Calculated properties

Within r²SCAN with spin-orbit coupling, by independent particles and with the shift to HSE06's gap, Ac₄TeSeS₄ (space group P2/m, No. 10) (gap: HSE06, wavelength: 589, thickness: 500) is found to have a spread in the absorption edge across light polarizations with SOC of 0.02 eV, an optical absorption coefficient at 589 nm including spin-orbit coupling of 0 per μm, an upper limit of solar power conversion efficiency (PCE) for a 500 nm film with SOC included of 1.5 %, an ε_∞ (IPA+SOC) of 5.77 and an Abbe number ν_d with spin-orbit interaction included of 13.7.
Sc₃Bi₂SbO₁₂ (space group P2/c, No. 13) (gap: HSE06, wavelength: 589, thickness: 500) was studied in r²SCAN with spin-orbit coupling, by independent particles and with the shift to HSE06's gap, where its spread in the absorption edge across light polarizations with SOC equals 0.29 eV, its optical absorption coefficient at 589 nm including spin-orbit coupling equals 0 per μm, its upper limit of solar power conversion efficiency (PCE) for a 500 nm film with SOC included equals 3.9 %, its ε_∞ (IPA+SOC) equals 4.53 and its Abbe number ν_d with spin-orbit interaction included equals 15.9.